Simulation summary

When an O atom (of a hydroxyl; neighbours Ga at 2.03 Å (which has 5 O), In at 2.26 Å (6 O), Zn at 2.38 Å (5 O); H at 0.968 Å; 0.97 Å from the defect) at interstitial H (charge +1; as a hydroxyl; nearest metals Ga at 2.5 Å, Zn at 2.7 Å, Zn at 2.7 Å, In at 2.8 Å and Zn at 2.8 Å) in non-crystalline InGaZnO4 formed by cooling at 3 kelvin per picosecond is calculated with r²SCAN (remark: such values missed their lab check; a learned potential made the glass), the C_Q(¹⁷O) is -7.16 MHz and the η (EFG) is 0.18.